Calculated properties

formula & space group & system & method & remark & result \\
\hline
HgNa & Cmcm & Cd substituting for Na (14-fold site), doped with 25% cadmium & DFT (PBE) & - & a-axis lattice constant 6.988 angstrom; cell parameter along the b axis 10.98 angstrom; c lattice constant 5.333 angstrom; mean dopant-site bond length (CN = 14) 3.441 angstrom \\
WTiCN & P3m1 & - & DFT (PBE) & - & a-axis lattice constant 2.917 angstrom; c lattice constant 5.612 angstrom; mass per unit volume 10.35 g/cc; mean nearest-neighbour (NN) spacing 2.176 angstrom; average distance from W to its 6 nearest neighbors 2.167 angstrom \\
In3ScO6 & R3 & - & DFT (PBE) & - & a-axis lattice constant 5.523 angstrom; c lattice constant 14.71 angstrom \\
ordered Mo3Ga0.5Al0.5 & Pm-3 & Cd substituting for Ga, substituted fraction x = 1/4 & DFT (PBEsol) & - & a-axis lattice constant 4.929 angstrom; mean dopant-site bond length (CN = 12) 2.797 angstrom; relative variation of the volume per atom 1.014 % \\
ordered K0.5Na0.5LiSe & P4mm & P substituting for Se (site 1 of 2), 12.5% P doping, +1% biaxial strain in the (001) plane & DFT (PBE) & - & a-axis lattice constant 4.409 angstrom; c lattice constant 7.117 angstrom; mean dopant-site bond length (CN = 4) 2.632 angstrom; relative variation of the volume per atom 0.106 % \\
CaRbF3 & Pm-3m & Ra substituting for Rb, substituted fraction x = 1/7 & r2SCAN meta-GGA & - & a-axis lattice constant 4.491 angstrom; mean dopant-site bond length (CN = 12) 3.001 angstrom; relative variation of the volume per atom 2.135 % \\
ZnNaAs & P4/nmm & Ga substituting for Zn, substituted fraction x = 1/8 & DFT (PBEsol) & - & a-axis lattice constant 4.181 angstrom; c lattice constant 6.993 angstrom; mean dopant-site bond length (CN = 4) 2.578 angstrom; relative variation of the volume per atom 2.157 % \\
ordered W0.5Mo0.5Te2 & P-6m2 & Cr substituting for W, substituted fraction x = 1/4 & rev-vdW-DF2 & doubtful & a-axis lattice constant 3.530 angstrom; c lattice constant 14.04 angstrom; mean dopant-site bond length (CN = 6) 2.662 angstrom; relative variation of the volume per atom -0.609 % \\